Computed values

[rev-vdW-DF2] bare tetragonal SrTiO3(001), SrO-ended, ordered monolayer of the sulfonic acid C6H6O3S (R-SO3H → RSO3* + H*, R = phenyl, H* on a surface anion), areal density 2.2 nm⁻², 2-molecule supercell (remark: this kind of calculation missed its lab check; such tilts were far too large): mean tilt of the tails from the surface normal = 45 degrees